DFT results

crystal	space group	measured	method	high-frequency dielectric constant ε∞ (r2SCAN)
gamma-CuI	F-43m	electronic permittivity 5.5 (zincblende)	r²SCAN	5.76
LuPaO4	R-3m	-	r²SCAN	4.97
Cd₂SrAs₂	P3̄m1	-	r²SCAN	11.24
CdHgGeTe₄	I4̄	-	r²SCAN	11.25
HgAlS2	Pbam	-	r²SCAN	6.15
ScCuS₂	P3m1	-	r²SCAN	9.34
RbBaScH6	P-6	-	r²SCAN	4.43